Simulation summary

crystal & space group & case & theory & remark & smallest-magnitude principal value of the ⁶⁹Ga hyperfine tensor [MHz] & ⁶⁹Ga A-tensor eigenvalue of intermediate magnitude [MHz] & largest-magnitude principal value of the ⁶⁹Ga hyperfine tensor [MHz] \\
\hline
wurtzite GaN & P63mc & Sb on Ga's site, charge +1, spin 1/2, about C3v symmetry, nucleus: Ga with 4 N at 1.92 to 1.97 Å, 3.88 Å from the atom with the most spin, mean of 6 alike & HSE & the isotropic part lacks core polarization & -6.66 & -7.90 & -8.04 \\
InGaZnO4 (IGZO) & P2/m & Mn substituting for Ga (Mn_{Ga}), Ga and Zn ordered in rows, charge +1, spin 3/2, about Cs symmetry, nucleus: Ga with 5 O at 1.86 to 2.17 Å, 3.36 Å from the atom with the most spin, mean of 2 alike & HSE & the isotropic part lacks core polarization & 20.3 & 20.7 & 24.5 \\